First-principles data

Crystal	Symmetry	System	Method	Theoretical VBM–CBM gap [eV]
monoclinic KH₂PO₃Te	Cm, #8	+1.2% uniaxial strain parallel to [010]	DFT (PBEsol)	2.94
AlB3N3P	P3m1	-	GW (G0W0@PBE)	1.41